First-principles data

When NaNbO3 (Pbcm) is measured, the formation enthalpy is -1315.9 kJ/mol (298 K). When NaNbO3 (R3c) is calculated with DFT-LDA, the formation energy is -2.9 eV per atom.